{"formula": "Mn at the Σ27 (115)[1-10] symmetric tilt grain boundary in fcc Cu", "case": "one solute atom per 1.00 nm²", "xc": "DFT-PBEsol", "remark": "the same calculation in r2SCAN missed its lab check", "minimum segregation energy over all sites, relative to a substitutional site in bulk Cu (negative if bound) [eV]": -0.19}